## bare Mo(110) vs. amorphous Si3N4 (4.3 nm⁻² NH2, 4.3 nm⁻² NH), initial uptake of Mo(CO)6 after the inhibitor ethanol (100 Pa; a layer with a one-molecule gap in each cell wherever it stays), precursor gas at 10 Pa
transition-state theory on optB88-vdW//r2SCAN+rVV10 (no better than guessing on published processes) results
remark: r2SCAN+rVV10 missed its lab check on sticking probabilities; first steps on ideal surfaces, not a film's selectivity; one patch of a glass that a learned potential made; the slab has a lower form; this approach missed its lab check on selectivity; uptake on Mo(110) is rough; uptake on Si3N4 is rough
log10 of the uptake rate ratio of Mo(110) to Si3N4 at 150 °C: 10.4
log10 of the uptake rate ratio of Mo(110) to Si3N4 at 250 °C: 9.2
log10 of the uptake rate ratio of Mo(110) to Si3N4 at 350 °C: 8.4